Relaxed structures from a DFT study of the gas-phase insertion ScCp2Cl + SiH2 → Sc(SiH2Cl)Cp2

They can include metastable forms and fragments. Learned potentials proposed many of the starting structures.

A free molecule (10 C, 1 Cl, 12 H, 1 Sc and 1 Si atoms, singlet), relaxed in ωB97X-D3(BJ):
25
pbc="F F F"
Sc -0.177 -0.018 -0.086
C 1.917 0.552 -1.202
H 2.766 -0.128 -1.11
C 1.615 1.626 -0.335
H 2.188 1.921 0.545
C 0.418 2.236 -0.789
H -0.082 3.09 -0.33
C 0 1.554 -1.961
H -0.889 1.777 -2.55
C 0.92 0.509 -2.215
H 0.883 -0.188 -3.051
C -0.112 0.668 2.24
H 0.075 1.716 2.477
C -1.38 0.07 2.041
H -2.344 0.58 2.071
C -1.179 -1.303 1.757
H -1.958 -2.032 1.534
C 0.215 -1.558 1.795
H 0.691 -2.522 1.607
C 0.876 -0.344 2.089
H 1.954 -0.207 2.182
Si -1.02 -2.072 -1.502
H -1.073 -2.224 -2.991
H -1.801 -3.253 -1.016
Cl -2.504 -0.451 -1.202

The reactants' complex (10 C, 1 Cl, 12 H, 1 Sc and 1 Si atoms, singlet), relaxed in ωB97X-D3(BJ):
25
pbc="F F F"
Sc -0.874 -0.054 0.187
C -1.317 -1.305 2.22
H -2.002 -2.151 2.151
C 0.091 -1.349 2.028
H 0.684 -2.24 1.822
C 0.588 -0.031 2.158
H 1.63 0.271 2.054
C -0.509 0.829 2.424
H -0.46 1.909 2.578
C -1.684 0.036 2.476
H -2.699 0.4 2.636
C 1.263 0.035 -2.291
H 1.95 -0.339 -3.057
C 0.006 0.699 -2.632
H -0.632 0.434 -3.476
C -0.265 1.668 -1.683
H -1.151 2.305 -1.66
C 0.818 1.679 -0.72
H 0.904 2.349 0.137
C 1.743 0.716 -1.092
H 2.675 0.481 -0.575
Cl -3.08 0.039 -0.572
Si 0.515 -1.646 -1.42
H 1.786 -2.357 -1.067
H 0.021 -2.38 -2.626
